formula & symmetry & system & functional & result \\
\hline
zinc-blende Si$_{0.5}$Ge$_{0.5}$ & - & - & GFN1-xTB (tight binding) & Hill-averaged shear modulus G$_H$ 39.01 GPa; Young's modulus (Voigt–Reuss–Hill average) 100.0 GPa; relative energy E$_{rel}$ (reference: Imm2 structure) 8.85 meV atom⁻¹ \\
trigonal ordered CdS$_{0.5}$Se$_{0.5}$ & No. 156 & (11-20) in-plane biaxial strain of -1.5% & Stillinger-Weber (force field) & lowest optical phonon frequency at Γ (imaginary shown as negative) 85.26 1/cm \\
cubic ordered Mg$_{0.5}$Zn$_{0.5}$In$_2$O$_4$ & No. 216 & - & PBE+D3(BJ) & calculated minimum vertical band gap 1.520 eV \\
monoclinic ordered Nb$_{0.25}$Ta$_{0.75}$P & No. 6 & uniaxial strain ∥ [100]: +2.4% & PBE & mean atomic volume 16.4 Å3/atom \\